DFT results

When Mo(OH)Cl4* dissociation to MoOCl4* and H* on Mo/Si-terminated t-MoSi2(110) is calculated with harmonic transition-state theory on RPBE//rev-vdW-DF2, the log10 of the forward rate coefficient in s⁻¹ at 200 °C is 0.1, the log10 of the forward rate coefficient in s⁻¹ at 300 °C is 2.3, the log10 of the forward rate coefficient in s⁻¹ at 400 °C is 3.9 and the lg(k_rev/s⁻¹) at 300 °C, site-normalised, unit coverages is 1.7. When the reaction CHCHCHCHCO* + O* → CCHCHCHCO* + OH* on Rh(111) is calculated with harmonic transition-state theory on optB88-vdW//rev-vdW-DF2 (remark: the same calculation in rev-vdW-DF2 missed its lab check on barriers), the log10 of the forward rate constant in site⁻¹ s⁻¹ at 200 °C and unit coverages is -1.7, the log10 of the forward rate constant in site⁻¹ s⁻¹ at 300 °C and unit coverages is 1.0, the log10 of the forward rate constant in site⁻¹ s⁻¹ at 400 °C and unit coverages is 2.8 and the lg(k_rev/s⁻¹) at 300 °C, site-normalised, unit coverages is 3.4. We ran harmonic transition-state theory on rev-vdW-DF2 on CH3CH* → CH2CH* + H* on Ru(10-15) (remark: this method missed its lab check on barriers) and found that its log10 of the forward rate coefficient in s⁻¹ at 200 °C is 10.8, its log10 of the forward rate coefficient in s⁻¹ at 300 °C is 11.0, its log10 of the forward rate coefficient in s⁻¹ at 400 °C is 11.2 and its lg(k_rev/s⁻¹) at 300 °C, site-normalised, unit coverages is 6.8. When the reaction CH3OH* → CH3* + OH* on Mo(321) is calculated with harmonic transition-state theory on RPBE//rev-vdW-DF2, the log10 of the forward rate coefficient in s⁻¹ at 200 °C is 6.8, the log10 of the forward rate coefficient in s⁻¹ at 300 °C is 8.1, the log10 of the forward rate coefficient in s⁻¹ at 400 °C is 9.0, the lg(k_rev/s⁻¹) at 300 °C, site-normalised, unit coverages is -12.6 and the log10 of the reactive sticking probability at 300 °C is -4.7. When the reaction cyclo[C(CH2CH3)(SiI3)CHCHCHCH]* → cyclo[C(CH2CH3)(SiI2)CHCHCHCH]* + I* on Si-terminated NiSi2(111) is calculated with harmonic transition-state theory on rev-vdW-DF2 (remark: this method missed its lab check on barriers; the barrier may be too low, as DFT didn't follow the whole path), the log10 of the forward rate coefficient in s⁻¹ at 200 °C is 4.8, the log10 of the forward rate coefficient in s⁻¹ at 300 °C is 6.2, the log10 of the forward rate coefficient in s⁻¹ at 400 °C is 7.2, the lg(k_rev/s⁻¹) at 300 °C, site-normalised, unit coverages is -4.0 and the log10 of the reactive sticking probability at 300 °C is -4.6. We ran harmonic transition-state theory on rev-vdW-DF2 on decomposition of adsorbed CNC to adsorbed CN and adsorbed atomic carbon on the Ni(111) surface (remark: this method missed its lab check on barriers) and found that its log10 of the forward rate coefficient in s⁻¹ at 200 °C is 6.9, its log10 of the forward rate coefficient in s⁻¹ at 300 °C is 8.1, its log10 of the forward rate coefficient in s⁻¹ at 400 °C is 8.9 and its lg(k_rev/s⁻¹) at 300 °C, site-normalised, unit coverages is 4.2. When CHCHCCHCH* dissociation into CHCHCCH* and CH* on the Co/Si-terminated CoSi2(110) surface is calculated with harmonic transition-state theory on r²SCAN+rVV10//rev-vdW-DF2 (remark: the same calculation in rev-vdW-DF2 missed its lab check on barriers), the log10 of the forward rate coefficient in s⁻¹ at 200 °C is -6.9, the log10 of the forward rate coefficient in s⁻¹ at 300 °C is -3.4, the log10 of the forward rate coefficient in s⁻¹ at 400 °C is -1.0 and the lg(k_rev/s⁻¹) at 300 °C, site-normalised, unit coverages is 2.8. We ran harmonic transition-state theory on optB88-vdW//rev-vdW-DF2 on BHI2* → BI2* + H* on Cu(111) (remark: the same calculation in rev-vdW-DF2 missed its lab check on barriers; only an estimate, as no saddle converged) and found that its log10 of the forward rate coefficient in s⁻¹ at 200 °C is 12.9, its log10 of the forward rate coefficient in s⁻¹ at 300 °C is 12.9, its log10 of the forward rate coefficient in s⁻¹ at 400 °C is 12.9, its lg(k_rev/s⁻¹) at 300 °C, site-normalised, unit coverages is 9.0 and its log10 of the reactive sticking probability at 300 °C is 0.0.